[ωB97X-D3(BJ)] gaseous RhI3⁺, doublet, rearranged, cation of: rhodium triiodide (remark: a ground state's spin is unsure): Hirshfeld charge of the rhodium atom = 0.35 e, minimum Hirshfeld charge on a single I atom = 0.15 e, highest net charge on an individual iodine atom from Hirshfeld population analysis = 0.35 e, net Hirshfeld spin population at the Rh site = 1.04, lowest spin population on an individual iodine atom from Hirshfeld analysis = -0.02, most positive spin population of an individual iodine atom from Hirshfeld analysis = -0.01
[PBEsol ΔSCF on r2SCAN+rVV10 geometries] hydroxylated hexagonal La2O3(0001) surface at a coverage of 10.0 OH nm⁻², C atom (in C3H9Si; bonded to 3 H and Si; one of 3 alike) of the adsorbed product of the step O-H* + SiMe3(NMe2) → O-SiMe3* + HNMe2, coverage 0.83 per nm² (remark: not checked against measurements; one of several forms of this termination; the surface is metastable, as it has a lower form; the product may have lower forms; a little less sure, as it converged slowly): XPS chemical shift of C 1s with respect to C bonded to 3 H and one Si in gaseous (dimethylamino)trimethylsilane = -1.61 eV
[r2SCAN+rVV10//rev-vdW-DF2] acac adsorbed on Mo(111), acac: acetylacetonate (remark: the same calculation in rev-vdW-DF2 missed its lab check): formation energy referenced to gas-phase CH4, H2O and H2 = 2.63 eV
[r2SCAN+rVV10] shorted thin-film capacitor of wurtzite-structured Al0.67Sc0.33N(0001) with Al-terminated RuAl(001) as top and bottom electrodes, 8 cation planes thick, ordered alloy with zigzag chains of the rarer cation, CsCl-type RuAl strained to fit the film, abrupt single-domain model, planes counted from the interface that the polarization points away from (remark: not checked against measurements; the electrode is strained by up to 5.5%): layer-averaged cation Bader charge (cation layer 1) = 2.21 e, layer-averaged cation Bader charge (cation layer 2) = 2.22 e, layer-averaged cation Bader charge (cation layer 3) = 2.23 e, layer-averaged cation Bader charge (cation layer 4) = 2.23 e, layer-averaged cation Bader charge (cation layer 5) = 2.23 e, layer-averaged cation Bader charge (cation layer 6) = 2.22 e
[B2GP-PLYP-D3(BJ)//ωB97X-D3(BJ)] gas-phase dissociative ionization e⁻ + Si(nPr)Cl3 → SiCl3 + nPr⁺ (rearranged) + 2 e⁻ (remark: not checked against measurements): thermodynamic energy threshold E_thr at 0 K = 11.02 eV
[ωB97M-V//ωB97X-D3(BJ)] gaseous FeCl2(CO)4, name: tetracarbonyldichloroiron (remark: not checked against measurements; far from the other functionals): AEA = 2.04 eV
[transition-state theory on optB88-vdW//r2SCAN+rVV10] amorphous Si3N4 surface with 4.3 NH2 nm⁻² and 4.3 NH nm⁻², reaction [C5H7O2]* + HfI4 → I* + [C5H7O2]HfI3 at a full inhibitor layer of acetylacetone (enol) (bound by Hacac + NH2* → C5H7O2* + NH3; 3.4 per nm²), 1.16 nm² cell, gas at 10 Pa (remark: not checked against measurements; a higher saddle may lie on the way; its edge-sharing tetrahedra may be unusually reactive; one patch of a glass that a learned potential made; the slab has a lower form; with estimated vibrations): activation energy for reaction out of the adsorbed state from the Arrhenius equation at 250 °C = 3.83 eV, log10 of the rate constant from the adsorbed state in s⁻¹ at 250 °C = -23.8, log10(k_rev/s⁻¹) at 250 °C = -15.9, log10 of the reactive sticking coefficient at 250 °C = -29.1
[LDA] wurtzite Zn0.67Mg0.33O:Y with 12.5% cation-site substitution and 6.25% of cation sites vacant for charge compensation, stress-free, one quasi-random Zn23Mg16Y6O48 cell, single domain (remark: the same calculation in r2SCAN+rVV10 missed its lab check; uncertain, as one strain is very soft): piezoelectric tensor component d33 = 22.4 pm/V, piezoelectric tensor component d31 = -10.4 pm/V, piezoelectric tensor component d15 = -16.6 pm/V
[r²SCAN] Cu (copper) (Fm-3m, no. 225), F_Cu + H_i defect complex, 108-site supercell (remark: not checked against measurements; only an order of magnitude, with no vibrational entropy): log₁₀ Keq for the pairing reaction X + Y ⇌ XY at 100 °C (dilute limit, concentrations normalized per host atom) = 3.4, log₁₀ Keq for the pairing reaction X + Y ⇌ XY at 400 °C (dilute limit, concentrations normalized per host atom) = 1.7
[B2GP-PLYP-D3(BJ)//ωB97X-D3(BJ)] gas-phase dissociative ionization e⁻ + SiHMeCl2 → SiHCl2 + CH3⁺ + 2 e⁻ (remark: not checked against measurements): thermodynamic energy threshold E_thr at 0 K = 13.65 eV
[LAK ΔSCF on r2SCAN geometries] W(001)/orthorhombic Hf0.5Zr0.5O2/W(001) stack, Hf atom (bonded to 4 O at 2.08 to 2.24 Å and 1 W at 2.80 Å; 2.5 Å into the orthorhombic Hf0.5Zr0.5O2 from the electrode's outer plane that the polarization points towards) in a stack (remark: atoms' shifts narrowly missed their lab check; one small model of the interface; a final state screened by an electron from the metal, up to 1 eV under the poorly screened one; the oxide's binding energies are probably too high): shift in Hf 4f core-electron binding energy (CEBE) on going from HfF4 gas (vacuum-level zero) to the solid (Fermi-level zero) = -9.39 eV
[PBE0-D3(BJ)//ωB97X-D3(BJ)] reactant adduct in the vapor-phase ligand-exchange step MoO2Cl2 + AlH(CH3)2 → MoH(O)2Cl + Al(CH3)2Cl, singlet (remark: not checked against measurements): H − H(separated reactants) at 298 K = -83.9 kJ mol⁻¹